Calculated properties

When vanadium (V, which isn't a vacancy) on Zn's site in wurtzite ZnO (P63mc) (charge +2, spin 1/2, about Cs symmetry, nucleus: V with 4 O at 1.80 to 1.82 Å, part of the defect and with the most spin) is calculated with DD-PBE0 on HSE06 geometries, the net spin within the atom's Voronoi cell is 0.940 electrons.

We ran scalar-relativistic CCSD(T) on the As + Ru system (two neutral atoms in free space) (state: lowest found, energy reference: free atoms) (remark: not checked against measurements) and found that its E$_{int}$ at R = 1.6 Å is 6.106 eV, its E$_{int}$ at R = 1.8 Å is -0.405 eV and its E$_{int}$ at R = 2 Å is -2.256 eV.